First-principles data

Calculations on neutral antisite B on the As sublattice in rhombohedral As1 B1 Ga1 P1 in R3m (-1.2% biaxial strain in the (0001) plane of the ordered structure, 28-atom supercell, referenced to the pure elements) with PET-OMat-S (machine-learned potential) yield a formation energy of 2.05 eV.
Calculations on neutral antisite Hf on the Mg sublattice in cubic Fe4 Hf1 Mg1 in F4̄3m (cell size N_atoms = 24) with TM yield a density of states within about 0.4 eV of the Fermi level of 0.755 states/eV per atom, a spin polarisation near the Fermi level of 1.24 %, a net spin moment of the cell of 23.86 μB and a largest spin moment on one atom of 1.701 μB.
Calculations on tetragonal La5 Ru1 Se4(110) in I4/m (d_slab = 13.4 Å) with vdW-DF-cx (remark: doubtful: it includes the strain energy of another functional's geometry) yield a surface energy of 0.79 J/m2.
Calculations on tetragonal Ni6 Sb1 in P4/mmm with r2SCAN yield a density of states within about 0.4 eV of the Fermi level of 0.985 states/eV per atom, a spin polarisation near the Fermi level of -58.47 % and a largest spin moment on one atom of 0.896 μB.
With PBEsol+SOC, we obtain for tetragonal Co1 Ni2 Pt1 in I4/mmm a density of states within about 0.2 eV of the Fermi level of 1.352 states/eV per atom, a largest spin moment on one atom of 1.740 μB and a largest orbital moment on one atom, in size of 0.085 μB.
Calculations on orthorhombic Ag1 W1(100) in Cmme (d_slab = 4.7 Å) with LDA yield a work function of 4.58 eV.
Calculations on the (100) surface of Fe2Ir in C2/m (4.2 Å film) with HISS yield a net magnetic moment of 2.59 μB/atom.
Calculations on Hf replacing Sc in B2 ScAu (1/16 substitution) with r²SCAN-L yield a density of states within about 0.4 eV of the Fermi level of 0.843 states/eV per atom.